First-principles data

Task: estimate the HSE result for cubic Bi28Pb11Sr28K4 (P23).
Answer: computed bandgap 0.39 eV

Q: What does HSE give for tetragonal BaGe2As2 (P42mc)?
A: The magnetic moment per atom is 0.00 Bohr magnetons per atom.

Q: What does r²SCAN give for SiPS (Pnma)?
A: The bulk modulus B_0 is 42 GPa.

Q: What does r2SCAN+rVV10 give for orthorhombic La2SiAs (Cmcm)?
A: The magnetic moment per atom is 0.00 Bohr magnetons per atom.

Q: What does r²SCAN give for K7BaHfNb7O24 (R3m)?
A: The V/N is 13.2 A^3/atom.

Q: What does r2SCANh give for monoclinic SnCdK2TeSeS2 (Cm)?
A: The V/N is 29.2 A^3/atom.

Task: estimate the r2SCAN+U result for MoCuO4-III.
Answer: enthalpy of formation -1.56 eV atom⁻¹
When it is measured, the formation enthalpy is -225 kcal/mol (298 K).

Q: What does Boltzmann equation in r2SCAN, with Al's mass set to 10.8 give for tetragonal AlMnSi (I4mm) (temperature: 300, grain: 20, mass of: Al, mass: 10.8)?
A: The orientationally averaged lattice thermal conductivity κ_lat with boundary scattering in 20 nm grains and the mass of one element changed (r²SCAN-BTE, T = 300 K) is 13.08 W/(m K).

Q: What does r2SCAN+rVV10 give for monoclinic Te5S (C2) (temperature: 300)?
A: The phonon thermal conductivity along the c axis at 300 K from r2SCAN Boltzmann transport calculations is 1.81 W/(m K).

Task: estimate the r²SCAN result for orthorhombic perovskite MnLaO3.
Answer: density 6.68 g cm⁻³, energy relative to competing phases -31 meV atom⁻¹, cohesive energy E_c 6.15 eV atom⁻¹ and electronic density of states at the Fermi level N(E_F) 0.09 per eV per atom
In the lab, it shows a density of 6.84 g/cm³ and a cohesive energy of 6.084 eV per atom (perovskite).

Q: What does r²SCAN give for tetragonal VTi2HfCN3 (P4/mmm)?
A: The density is 7.78 g cm⁻³, the energy relative to competing phases is 61 meV atom⁻¹, the cohesive energy E_c is 6.85 eV atom⁻¹ and the electronic density of states at the Fermi level N(E_F) is 0.36 per eV per atom.

Task: estimate the r²SCAN result for the (21-30) surface of C40 TiSi2 (P6222).
Answer: surface energy 1.92 J/m2